Computed values

| crystal | symmetry | functional | result | measured |
|---|---|---|---|---|
| orthorhombic PbBr2 | - | r2SCAN shifted to the HSE06 gap + spin-orbit coupling | refractive index n (λ → ∞) 2.42; high-frequency dielectric constant 5.85; refractive index at a wavelength of 589 nm 2.59; long-wavelength Δn 0.056; birefringence (λ = 589 nm) 0.067; V-number 10 | refractive index 2.53 (white light) |
| 3R-AgGaO2 | - | r2SCAN shifted to the HSE06 gap | refractive index n (λ → ∞) 2.23; high-frequency dielectric constant 4.96; refractive index at a wavelength of 589 nm 2.31; long-wavelength Δn 0.091; birefringence (λ = 589 nm) 0.117; direct absorption onset at α = 1 μm⁻¹ 4.02 eV | - |
| K2VSe2S | P-1 | r2SCAN+rVV10 shifted to the HSE06 gap | refractive index n (λ → ∞) 2.21; high-frequency dielectric constant 4.88; refractive index at a wavelength of 589 nm 2.54; long-wavelength Δn 0.353; birefringence (λ = 589 nm) 0.748; direct absorption onset at α = 1 μm⁻¹ 2.12 eV | - |
| K3Sc3MoO8 | C2/m | r2SCAN+U shifted to the HSE06 gap | refractive index n (λ → ∞) 1.94; high-frequency dielectric constant 3.77; refractive index at a wavelength of 589 nm 2.00; long-wavelength Δn 0.157; birefringence (λ = 589 nm) 0.182; direct absorption onset at α = 1 μm⁻¹ 3.46 eV | - |
| K7CaGd2B15O30 | R32 | r2SCAN shifted to the HSE06 gap | refractive index n (λ → ∞) 1.54; high-frequency dielectric constant 2.36; refractive index at a wavelength of 589 nm 1.55; long-wavelength Δn 0.004; birefringence (λ = 589 nm) 0.004; V-number 68 | - |
| RbAg2ZnF5 | Immm | r2SCAN shifted to the HSE06 gap | refractive index n (λ → ∞) 1.61; high-frequency dielectric constant 2.59; refractive index at a wavelength of 589 nm 1.63; long-wavelength Δn 0.014; birefringence (λ = 589 nm) 0.015; V-number 50 | - |
| MgAs2 | P21/c | r2SCAN+rVV10 shifted to the HSE06 gap | refractive index n (λ → ∞) 2.85; high-frequency dielectric constant 8.10; refractive index at a wavelength of 589 nm 3.18; long-wavelength Δn 0.165; birefringence (λ = 589 nm) 0.219; direct absorption onset at α = 1 μm⁻¹ 1.22 eV | - |
| Rb2Pt3Se4 | Fmmm | r2SCAN+rVV10 shifted to the HSE06 gap | refractive index n (λ → ∞) 2.68; high-frequency dielectric constant 7.18; refractive index at a wavelength of 589 nm 3.12; long-wavelength Δn 0.036; birefringence (λ = 589 nm) 0.404; direct absorption onset at α = 1 μm⁻¹ 2.05 eV | - |